DFT results

orthorhombic BaNb8O14 (barium niobium oxide) (space group Pbam, orthorhombic) by DFT (r2SCAN) -> largest principal value of the r2SCAN BTE lattice thermal conductivity tensor at 300 K 7.88 W/m·K
double perovskite La2MgMnO6, gap: HSE06, wavelength: 193, thickness: 500 by r2SCAN+U with independent particles and HSE06's gap, at long wavelengths -> zero-frequency IPA refractive index n(0) 2.19, zero-frequency birefringence at the independent-particle level 0.025
rhombohedral HgGa4As4Se (space group R3m, rhombohedral) by G0W0 with spin-orbit coupling -> calculated band gap 0.78 eV
MoCoB (space group Pnma) by DFT (r2SCAN) -> density 9.11 g/cm3, signed distance to the hull of all other phases (positive above) 5 meV per atom, cohesive energy 5.90 eV/atom, Fermi-level density of states 0.26 per eV per atom
Cu2GaAlTe2S2 (space group C2) by AMSET without the carriers' screening of phonons (r2SCAN's bands fitted to HSE06's, with spin-orbit coupling) -> relative contribution of polar optical phonons to electron scattering in the pure crystal at 900 K 92 %, ratio of the maximum n-type power factor along the best axis to the worst-axis power factor at the same carrier concentration (AMSET, 900 K) 1.5, n-type PF_max at 900 K (AMSET, best axis) 15.9 μW/(cm K²), AMSET n-type conductivity at 900 K for n = 10¹⁹ cm⁻³ 109 S/cm, electron mobility at n = 10¹⁹ cm⁻³ and 900 K (AMSET) 68 cm2/V·s
2H-BaNiO3 by r2SCAN+U+rVV10 -> net magnetic moment μ 0.00 Bohr magnetons per atom
rhombohedral Y2SiTe (10-14) surface (space group R-3m, rhombohedral) by DFT (r2SCAN) -> work function Φ 3.94 eV
monoclinic Ti5Ru intermetallic (space group C2/m, monoclinic) by r2SCAN, for the best-conducting or the mean polarisation (remark: above a zero of ε1 at 1.20 eV that is too damped to count) -> lowest plasmon energy (best-conducting or mean polarization) 9.48 eV